Simulation summary

[DFT (r2SCAN)] Bi6 O16 P2 Ti1 (space group C2): per-atom electron population of the occupied Bi(6s) states = 1.8, VBM-referenced center of mass of the occupied Bi 6s partial DOS = -7.86 eV, per-atom electron population of the occupied Bi(6p) states = 1.3, VBM-referenced center of mass of the occupied Bi 6p partial DOS = -3.33 eV, per-atom electron population of the occupied Ti(3d) states = 2.0, VBM-referenced center of mass of the occupied Ti 3d partial DOS = -3.42 eV
[DFT (r2SCAN)] TiTaMnRu (space group P4mm): per-atom electron population of the occupied Ru(4d) states = 7.3, barycentre of the filled part of the Ru 4d band referenced to the Fermi energy = -3.21 eV
[r²SCAN+U] BaSrNi4V4O16 (space group I-4c2): per-atom electron population of the occupied Ba(5p) states = 5.9, VBM-referenced center of mass of the occupied Ba 5p partial DOS = -10.31 eV, per-atom electron population of the occupied Ni(3d) states = 8.2, VBM-referenced center of mass of the occupied Ni 3d partial DOS = -2.34 eV, per-atom electron population of the occupied V(3d) states = 2.9, VBM-referenced center of mass of the occupied V 3d partial DOS = -3.28 eV
[DFT (r2SCAN)] Eu1 K2 O10 Si4 (space group P-1): per-atom electron population of the occupied Si(3p) states = 0.8, VBM-referenced center of mass of the occupied Si 3p partial DOS = -9.05 eV, per-atom electron population of the occupied O(2p) states = 4.8, VBM-referenced center of mass of the occupied O 2p partial DOS = -7.12 eV